Calculations on Si3Ge on GaAs at +1% strain, cation first with VASP (PBE) (remark: positive if it keeps its carrier in the second material) yield a ΔEv of -0.417 eV and a conduction band edge offset of 0.129 eV. With DFT-r2SCAN, we obtain for CN/Si₅/F under 1% tensile strain at an electron concentration of 1.8×10¹³ cm⁻² a ΔEg (Stark) of -124 meV and a capacitance equivalent thickness of 1.81 nm.